r²SCAN predicts that a stack of monoclinic HfO2(010) between Mo(110) electrodes with 5.6 more O per nm² (interface ID: 2) (remark: one small model of the interface; the same calculation in HSE06 failed its lab check on electron barriers) has a hole barrier Φh (EF to oxide VBM) of 3.37 eV.